Compound; Space group; Functional; Stiffness matrix element C44 [GPa]; Voigt-Reuss-Hill Poisson ratio ν_VRH; Polycrystalline longitudinal sound velocity [km/s]; Polycrystalline shear wave velocity [km/s]; Debye characteristic temperature from elastic data [K]
rhombohedral Co2Pd3Ni2; No. 160; EAM (force field); 53.34; 0.345; 4.925; 2.396; 341.7